aqueous cleavage of the Si-O bond of Si(SiH3)3-OH (a cluster model of silicon) by acid hydrolysis with H3O⁺, 3 further explicit waters, etchant at 1 mol/L, associative path | ωB97M-V/SMD//B3LYP-D4 (remark: this method missed its lab check; probably too high, as the hydronium must stay beside the bond) | electronic complexation energy (reactant complex minus separated reactants) -34.0 kJ/mol | electronic energy of the adduct intermediate relative to the separated reactants -3.1 kJ/mol | Eel(product complex) − Eel(separated reactants) -33.7 kJ/mol
c-BP, calcium-for-boron substitution | DD-RSH-CAM (remark: this method missed its lab check) | highest stable defect charge state 1 e | lowest thermodynamically stable charge state -1 e
C-substituted perovskite SrZrO3 (1 C on Zr sites per 8 formula units), stress-free, space group P1, pseudocubic axes a ≤ b ≤ c, single domain at 0 K and fixed strain | GGA-PBEsol (remark: not checked against measurements) | ΔD/(ε0 ΔE) along c between E = ±1 MV/cm 29.9 | dielectric polarization induced by a c-axis bias of 1 MV/cm of the stiffer polarity 2.50 μC/cm² | stored energy density U for a 1 MV/cm field in the less polarizable sense of the c axis 1.24 J/cm³ | change in c-axis polarization on applying 1 MV/cm along c with the softer polarity 2.62 μC/cm² | volumetric energy density stored on charging to 1 MV/cm along c with the softer bias polarity 1.31 J/cm³
reaction Ta((CH3)3CN)(N(CH3)2)* → Ta(N(CH3)2)* + (CH3)3CN* on Al-terminated Al3Ta(110) precovered with 17.2 Al per nm², 1.4 nm² cell | RPBE//rev-vdW-DF2 (remark: the barrier may be too high, as the path starts above the reactants' lowest state; the saddle has no imaginary mode on a rigid slab; the surface itself rearranges; a lower path, on which other bonds change too, may exist) | ΔΔE_TS (covered − clean, each vs. gas phase) -0.20 eV
the gas-phase reaction RhHF2 → RhF + HF | CCSD(T)//PBE0-D3(BJ) (remark: not checked against measurements; spin-orbit coupling is treated only roughly; a large T1 diagnostic; the program warned about an electronic state) | reaction enthalpy at 298 K 79.4 kJ/mol
amorphous In-Zn oxide (In:Zn = 1:2), O atom (bonded to 2 In and 2 Zn; 3.95 Å from the defect) at an O vacancy holding one H (charge +1; as H on metal; the missing O was bonded to 3 In and 2 Zn; nearest metals Zn at 1.9 Å, In at 2.1 Å, In at 2.5 Å, In at 2.7 Å and Zn at 2.7 Å) | LAK on r2SCAN geometries (remark: such values missed their lab check; a learned potential made the glass) | NQCC C_Q for ¹⁷O -3.12 MHz
a 5-atom Nb cluster on bare tetragonal W2N(001), of the β-Mo2N type, lowest heaped or upright form | GGA-PBEsol (remark: the surface is metastable, as it has a lower form) | minimum intra-cluster Nb-Nb bond length 2.51 Å | shortest bond length to surface N 2.04 Å | Bader charge transfer from the cluster to the support (positive when the cluster loses electrons) 1.66 e | cluster-projected net spin moment, Hirshfeld scheme 0.0 μ_B | cluster–support adhesion energy, E_adh (gas-phase cluster fixed in the adsorbed geometry as reference, positive for binding) 18.93 eV
zincblende InP (space group F-43m, cubic), indium antisite on the phosphorus site, net spin 3 μB at charge +1 and 2 μB at charge 0 | HISS (remark: such values missed their lab check) | Franck–Condon energy EFC in final charge state +1, from the ground-state geometry of initial charge state 0 0.27 eV | Huang–Rhys factor for lattice relaxation after the charge-state change 0 → +1, evaluated in charge state +1 18 | effective phonon energy ħΩ in charge state +1, along the +1/0 configuration coordinate 14 meV | Franck–Condon energy EFC in final charge state 0, from the ground-state geometry of initial charge state +1 0.30 eV | Huang–Rhys factor for lattice relaxation after the charge-state change +1 → 0, evaluated in charge state 0 17 | effective phonon energy ħΩ in charge state 0, along the +1/0 configuration coordinate 16 meV
otherwise hydrogen-terminated Si(110) surface, reaction SiHCl3(g) → SiCl3* + H* (dissociative adsorption) at two top atoms that face each other across a trough (bare Si and bare Si), 1.25 nm² cell | rev-vdW-DF2//r2SCAN+rVV10 (remark: r2SCAN+rVV10 missed its lab check on barriers) | activation energy from the adsorbed state 0.11 eV | apparent activation energy (TS relative to the separated reactants) -0.19 eV | backward reaction barrier 2.14 eV | maximum uphill energy along the reaction pathway, from any state to any later one 0.11 eV
bare Cu(111) surface, band of the symmetric Cu-O stretch of O bonded to three Cu and Ru (2 modes per cell) at the reacting site after the step RuO4 → RuO3* + O*, 0.9 nm² cell | GGA-PBEsol (remark: the product may have lower forms) | mean internuclear distance r of the bonds taking part in the stretch 2.015 Å
bare Mo(110), surface Mo atom (bonded to 10 Mo, and to N and Mo of the adsorbate; 0.1 Å above the adsorbate-free surface's top heavy atom; one of 2 alike) beside intact adsorbed Mo(NtBu)2(NMe2)2, coverage 0.65 per nm² | PBEsol ΔSCF on r2SCAN+rVV10 geometries (remark: its lab check passed, but had no case like this; at best metastable, as a reacted form is lower) | Mo 3d5/2 core-level binding energy (CLBE, Fermi-level reference, aligned to one measured peak) 227.76 eV | Mo 3d5/2 binding energy shift relative to the substrate peak -0.14 eV
HCOOH adsorbed on Ru(0001) precovered with 5.9 Cl per nm², 1.02 nm² cell | rev-vdW-DF2 (remark: this method missed its lab check on clean surfaces) | binding energy to the surface (negative if bound) -0.84 eV | change in adsorption energy relative to the clean surface (positive = weaker binding) 0.00 eV
amorphous In-Ga mixed oxide with a molar In-to-Ga ratio of 2:1, O atom (neighbours Ga at 1.84 Å (which has 4 O), In at 2.12 Å (6 O), In at 2.15 Å (5 O); 3.04 Å from the defect) at interstitial H (charge -1; as H on metal; nearest metals In at 1.7 Å, In at 2.7 Å, In at 2.9 Å, In at 3.3 Å and In at 3.4 Å) | r2SCAN meta-GGA (remark: not checked against measurements; a learned potential made the glass; usually not the lowest form at this charge; includes a lasting rearrangement of the glass; without the cell's charged background, about 0.2 eV higher per unit of positive charge; with the core hole its sign may differ) | O 1s XPS binding energy shift (initial-state approximation) referenced to the mean of all O sites in the defect-free film -0.18 eV | initial-state chemical shift of the O 1s XPS binding energy from the same atom's defect-free value -0.44 eV
monoclinic HfO2 (space group P21/c, monoclinic), hydrogen interstitial complexed with a calcium-for-hafnium substitution, net spin 1 μB at charge 0 and 0 μB at charge -1 | DD-r2SCAN (remark: one charge is never the lowest (negative U)) | generalized coordinate change ΔQ, charge states 0/-1 3.58 amu^½ Å | maximum ionic displacement between the 0 and -1 charge states 0.26 Å
gaseous MoO2H2, name: dihydridodioxomolybdenum | binary-encounter-Bethe (BEB) theory on Hartree-Fock orbitals with an ωB97M-V threshold (remark: not checked against measurements) | total electron impact ionisation cross-section at 12 eV 0.00233 Å²
O vacancy decorated with 2 Cl atoms near the amorphous SiO2/amorphous InGaZnO4 interface, 1.3 Å into the amorphous InGaZnO4 from interface 1 | HISS (remark: one site in one model; a lower structure may be missing; includes a wider rearrangement of the stack; not checked against measurements) | DFT reaction energy of passivation against Cl2 molecules, EF at mid-gap in amorphous InGaZnO4 (negative values exothermic) 0.35 eV | E_pass for passivation with 2 HCl molecules and H2 evolution, negative if exothermic, EF = midgap of amorphous InGaZnO4 2.39 eV